crystal, system, theory, remark, result
bare Cu(100), "C atom (in C2H6N; bonded to 3 H and N; one of 2 alike) of the adsorbed product of the step Ti(NMe2)4 → Ti(NMe2)3* + NMe2*, coverage 0.99 per nm²", PBEsol ΔSCF on r2SCAN+rVV10 geometries, "its lab check passed, but had no case like this; the product may have lower forms", "C 1s binding energy (referenced to the Fermi level, calibrated to one measured line) 285.16 eV"
bare anatase TiO2(101), "C atom (bonded to H and 2 C) of intact adsorbed pyrrole, coverage 0.86 per nm²", PBEsol ΔSCF on r2SCAN+rVV10 geometries, -, binding energy Eb of the carbon 1s level with respect to the vacuum level of the surface without adsorbates (calibrated to one measured line) 289.50 eV
F-terminated amorphous SiO2 (4.1 F nm⁻²), "C atom (bonded to H, 2 C and Hf; one of 8 alike) of intact adsorbed Hf(MeCp)2Me(OMe), areal coverage of 0.69 per square nanometer", r2SCAN ΔSCF on r2SCAN+rVV10 geometries, "its lab check passed, but had no case like this; one small patch, and a learned potential made the glass; the surface is metastable, as it has a lower form; partly dissociated, with a bond stretched by over 18%", binding energy Eb of the carbon 1s level with respect to the vacuum level of the surface without adsorbates (calibrated to one measured line) 290.39 eV
"dimerized Si(100) (2×1) fully covered by OH/H pairs, one per dimer, with the OH groups in line along one side of the row", "C atom (in a molecule with no bond to the surface; bonded to 2 H and 2 C; one of 2 alike) of intact adsorbed BuNH2, areal coverage of 0.85 per square nanometer", r2SCAN ΔSCF on r2SCAN+rVV10 geometries, "the surface is metastable, as it has a lower form", binding energy Eb of the carbon 1s level with respect to the vacuum level of the surface without adsorbates (calibrated to one measured line) 289.51 eV
a-Si3N4 with 4.3 NH2/nm² and 4.3 NH/nm², "C atom (in a molecule with no bond to the surface; bonded to 3 H and Si; one of 2 alike) of intact adsorbed SiMe2(NMe2)2, areal coverage of 0.86 per square nanometer", HSE06 ΔSCF on r2SCAN+rVV10 geometries, "its lab check passed, but had no case like this; one small patch, and a learned potential made the glass; the surface is metastable, as it has a lower form", binding energy Eb of the carbon 1s level with respect to the vacuum level of the surface without adsorbates (calibrated to one measured line) 289.04 eV
"Ru(0001)-p(2×2)-O (θ = 1/4, hcp sites)", "C atom (bonded to 2 H, C and Zn; C-C 1.52 Å, C-Zn 1.95 Å) of intact adsorbed ZnEt2, areal coverage of 0.57 per square nanometer", RPBE ΔSCF on r2SCAN+rVV10 geometries, "its lab check passed, but had no case like this; at best metastable, as a reacted form is lower", "C 1s binding energy (referenced to the Fermi level, calibrated to one measured line) 283.28 eV"
"Al2O3 (amorphous, 7.2 surface OH per nm²)", "C atom (bonded to 2 H, C and S) of intact adsorbed HexSH, areal coverage of 0.45 per square nanometer", r2SCAN ΔSCF on r2SCAN+rVV10 geometries, "its lab check passed, but had no case like this; one small patch, and a learned potential made the glass; the surface is metastable, as it has a lower form", binding energy Eb of the carbon 1s level with respect to the vacuum level of the surface without adsorbates (calibrated to one measured line) 290.98 eV
hydroxylated (-111) facet of m-HfO2 bearing 2.3 terminal and 2.3 bridging OH groups plus 2.3 adsorbed H2O per nm², "C atom (in C4H13N2Si; bonded to 3 H and N; one of 4 alike) of the adsorbed product of the step O-H* + SiH(NMe2)3 → O-SiH(NMe2)2* + HNMe2, areal coverage of 0.76 per square nanometer", r2SCAN ΔSCF on r2SCAN+rVV10 geometries, "its lab check passed, but had no case like this; the product may have lower forms", binding energy Eb of the carbon 1s level with respect to the vacuum level of the surface without adsorbates (calibrated to one measured line) 290.28 eV
clean Mo(110) surface, "C atom (bonded to H and 2 C, and to 2 Mo of the surface; one of 2 alike) of intact adsorbed CpH, areal coverage of 0.89 per square nanometer", PBEsol ΔSCF on r2SCAN+rVV10 geometries, "its lab check passed, but had no case like this", "C 1s binding energy (referenced to the Fermi level, calibrated to one measured line) 284.47 eV"
TiN(111) with a complete NH monolayer at the would-be N positions, "C atom (in C4H10AlO; bonded to 3 H and C; one of 2 alike) of the adsorbed product of the step N-H* + AlMe2(OiPr) → N-AlMe(OiPr)* + CH4, areal coverage of 1.08 per square nanometer", PBEsol ΔSCF on r2SCAN+rVV10 geometries, "its lab check passed, but had no case like this; an idealized termination; the product may have lower forms; the hole is probably overscreened in this small cell", "C 1s binding energy (referenced to the Fermi level, calibrated to one measured line) 285.89 eV"
clean Si-Co-Si trilayer-terminated CoSi2(111), "C atom (bonded to H and 2 C, and to Si and Co of the surface) of intact adsorbed NiCp2, areal coverage of 0.91 per square nanometer", PBEsol ΔSCF on r2SCAN+rVV10 geometries, "its lab check passed, but had no case like this; partly dissociated, with a bond stretched by over 18%", "C 1s binding energy (referenced to the Fermi level, calibrated to one measured line) 284.55 eV"
clean Co(0001) surface, "C atom (bonded to H, 2 C and Ru; one of 4 alike) of intact adsorbed tricarbonyl(1,3-cyclohexadiene)ruthenium, areal coverage of 1.19 per square nanometer", r2SCAN ΔSCF on r2SCAN+rVV10 geometries, "its lab check passed, but had no case like this", "C 1s binding energy (referenced to the Fermi level, calibrated to one measured line) 283.98 eV"